Calculated properties

Compound	Symmetry	experiment	Theory	Remark	Result
Ga5As3Te3	Pmm2	-	HSE06 hybrid DFT	-	calculated least direct gap 0.36 eV; density 5.42 g/cm³; energy above competing phases 18 meV/atom
SrIn2As2	P63/mmc	-	r2SCANh	-	calculated least direct gap 0.43 eV; density 5.48 g/cm³; energy above competing phases -66 meV/atom
triclinic KGdMo2O8	-	-	HSE06 hybrid DFT	-	calculated least direct gap 4.92 eV
MgIn2Se4	R-3m	-	HSE06 hybrid DFT	-	calculated least direct gap 1.29 eV
Y6SeO12	R-3	-	r2SCAN meta-GGA	-	calculated least direct gap 2.90 eV
Bi3InTe6	R3m	-	HSE06 hybrid DFT	-	calculated least direct gap 0.78 eV; calculated band gap with spin-orbit coupling 0.00 eV
DyZnPO	R-3m	-	HSE06 hybrid DFT	4f levels left out	calculated least direct gap 2.02 eV
BaWTeO5F2	P2_1/c	-	r2SCAN+rVV10	-	calculated least direct gap 3.57 eV
CuMg2BS4	I-4	-	HSE06 hybrid DFT	-	calculated least direct gap 3.26 eV
CuHg2BSe4	I-4	-	HSE06 hybrid DFT	-	calculated least direct gap 0.71 eV; calculated band gap with spin-orbit coupling 0.62 eV
CO2	P4_2/mnm	-	HSE06 hybrid DFT	-	calculated least direct gap 8.71 eV
ordered Ba0.75Sr0.25O	Pm-3m	-	r2SCAN0	-	calculated least direct gap 4.39 eV; density 5.82 g/cm³; energy above competing phases 37 meV/atom
Bi4Cu4Se9	Pnma	-	HSE06 hybrid DFT	-	calculated least direct gap 1.02 eV
K2Pb2Te3	Pnma	-	HSE06 hybrid DFT	-	calculated least direct gap 1.59 eV; calculated band gap with spin-orbit coupling 1.05 eV
Ba(NO3)Cl	Pnma	-	HSE06 hybrid DFT	-	calculated least direct gap 4.82 eV
half-Heusler TiNiSn	-	density 7.14 g/cm³ (AgAsMg type, powder, X-ray density)	HSE06 hybrid DFT	-	calculated least direct gap 1.60 eV; density 7.35 g/cm³; energy above competing phases -113 meV/atom